## S2 Sb1 (space group C2/m, #12), missing sulfur atom (v_{S}), atomic position 4i: 0.42, 0, 0.45
r²SCAN+rVV10 with HSE06 band edges results
(0/2-) charge transition level above the VBM: 1.16 eV
(0/2-) charge transition level below the CBM: 0.56 eV

## ordered Mg₀.₅Hg₀.₅SnP₂ (space group I-4, #82), lithium incorporated on the magnesium sublattice (Li_{Mg})
DD-RSH-CAM results
(0/1-) charge transition level above the VBM: 0.03 eV
(0/1-) charge transition level below the CBM: 1.35 eV

## Ba2LaBiO6 (space group C2/m), N on O's site, site 8j at 0.04 0.26 0.31
DD-RSH-CAM results
(3+/2+) charge transition level above the VBM: 0.53 eV
(3+/2+) charge transition level below the CBM: 4.10 eV
(0/1-) charge transition level above the VBM: 2.87 eV
(0/1-) charge transition level below the CBM: 1.76 eV

## NASICON-type SrZr₄(PO₄)₆, zirconium interstitial (Zrᵢ)
DD-RSH-CAM results
remark: further charges may be stable
(4+/3+) charge transition level above the VBM: 3.85 eV
(4+/3+) charge transition level below the CBM: 5.19 eV
(3+/2+) charge transition level above the VBM: 5.23 eV
(3+/2+) charge transition level below the CBM: 3.81 eV
(2+/1+) charge transition level above the VBM: 7.06 eV
(2+/1+) charge transition level below the CBM: 1.98 eV

## CaHfTi2O7 (space group P-1), O vacancy, site 2i at 0.07 0.22 0.79
DFT-HSE06 results
remark: further charges may be stable
(2+/1+) charge transition level above the VBM: 3.92 eV
(2+/1+) charge transition level below the CBM: 0.71 eV
(1+/0) charge transition level above the VBM: 4.46 eV
(1+/0) charge transition level below the CBM: 0.17 eV

## 4H-carborundum, vacancy–scandium defect pair (v_{Si}–Sc_{Si})
DFT-HSE06 results
remark: Sc_Si–v_Si(0) can rearrange into a lower defect; the host may rearrange around Sc_Si–v_Si(0); Sc_Si–v_Si(-1) can rearrange into a lower defect; Sc_Si–v_Si can rearrange into a lower defect
(0/1-) charge transition level above the VBM: 1.16 eV
(0/1-) charge transition level below the CBM: 1.98 eV

## SrY2O4 (space group Cmcm), O vacancy, site 4c at 0 0.45 0.25
r²SCAN with HSE06 band edges results
remark: further charges may be stable
(2+/1+) charge transition level above the VBM: 2.93 eV
(2+/1+) charge transition level below the CBM: 1.76 eV
(1+/0) charge transition level above the VBM: 4.51 eV
(1+/0) charge transition level below the CBM: 0.19 eV

## Ga2 Sb1 Se4 (space group P4/nnc, #126), fluorine incorporated on the selenium sublattice (F_{Se})
DFT-HSE06 results
(1+/1-) charge transition level above the VBM: 1.66 eV
(1+/1-) charge transition level below the CBM: 0.82 eV

## wurtzite indium monophosphide (space group P6₃mc, #186), zinc incorporated on the indium sublattice (Zn_{In})
DFT-HSE06 results
(0/1-) charge transition level above the VBM: 0.06 eV
(0/1-) charge transition level below the CBM: 1.42 eV
lab value: InP (F-43m): defect level above the valence band 0.046 eV (for Zn, acceptor), defect level above the valence band 46.4 meV (for Zn, acceptor, In site)

## α-quartz SiO2 (space group P3221), Ga on Si's site
DD-RSH-CAM results
remark: further charges may be stable
(2+/1+) charge transition level above the VBM: 1.20 eV
(2+/1+) charge transition level below the CBM: 9.74 eV
(1+/0) charge transition level above the VBM: 2.32 eV
(1+/0) charge transition level below the CBM: 8.62 eV
(0/1-) charge transition level above the VBM: 3.74 eV
(0/1-) charge transition level below the CBM: 7.20 eV

## sodium dysprosium chloride (Na₃DyCl₆) (space group P2₁/c, #14), missing chlorine atom (v_{Cl}), on the 4e position, fractional coordinates 0.25, 0.69, 0.42
r²SCAN+rVV10 with HSE06 band edges results
remark: 4f levels left out
(1+/0) charge transition level above the VBM: 5.19 eV
(1+/0) charge transition level below the CBM: 1.57 eV
(0/1-) charge transition level above the VBM: 5.80 eV
(0/1-) charge transition level below the CBM: 0.96 eV

## thallium dysprosium selenide (TlDySe₂) (space group R-3m, #166), dysprosium antisite on the thallium site (Dy_{Tl})
r²SCAN+rVV10 with HSE06 band edges results
remark: further charges may be stable; 4f levels left out
(2+/1+) charge transition level above the VBM: 1.34 eV
(2+/1+) charge transition level below the CBM: 0.36 eV
(1+/0) charge transition level above the VBM: 1.53 eV
(1+/0) charge transition level below the CBM: 0.17 eV